Crystal; Space group; System; Theory; Magnetic ions' share of the states at the poorer edge of the gap by DMFT, taken as 0 if there is no gap or a wide band sets it [%]
HfFe6Ga6 intermetallic; Immm; double counting: fixed, kelvin: 600; r2SCAN+DMFT at 600 K with a fixed double counting; 0.00
Fe6GeSb3; P63/m; double counting: fixed, kelvin: 600; r2SCAN+DMFT at 600 K with a fixed double counting; 0.00